Task: estimate the r²SCAN+rVV10 result for HfCl4 adsorbed on W(110), with half a layer of O in threefold hollows (2×1) (coverage 0.88 per nm², intact) (remark: partly dissociated, with a bond stretched by over 18%; at best metastable, as a reacted form is lower in r2SCAN+rVV10).
Answer: net Bader charge on the adsorbate -0.02 e and work function change on adsorption 0.56 eV

Task: estimate the rev-vdW-DF2 result for CO₂ on CO-precovered Ru(0001) (9.8 CO/nm²) (1.02 nm² cell).
Answer: net Bader charge on the adsorbate 0.00 e, work function change on adsorption -0.13 eV and highest harmonic wavenumber of the adsorbate 2369 cm-1